Simulation summary

With PBE, we obtain for orthorhombic Ta2CSi (No. 25) a density of states within about 0.2 eV of the Fermi level of 0.574 states/eV per atom and a mean Fermi velocity of 3.127 10⁵ m/s. Calculations on B2SbAs (P-4m2) with r2SCAN+D3(BJ)-ATM yield a computed smallest direct gap of 1.030 eV.